{"formula": "Tl₃MnBr₅", "sg": "I4/mcm", "xc": "r2SCAN+U+rVV10", "separation of the two highest valence bands in the VBM spin channel [eV]": 0.00}
{"formula": "LaAuGe3", "sg": "I4mm", "xc": "r2SCAN meta-GGA", "plasma energy ħω_p [eV]": 5.21, "root-mean-square Fermi velocity [×10⁵ m/s]": 7.33, "resistivity–mean free path product (ρλ) [×10⁻¹⁶ Ω m²]": 15.1, "minimum unscreened plasma frequency [eV]": 2.90, "maximum plasma frequency [eV]": 6.04, "product of resistivity and electron mean free path along the most favourable axis [×10⁻¹⁶ Ω m²]": 11.6}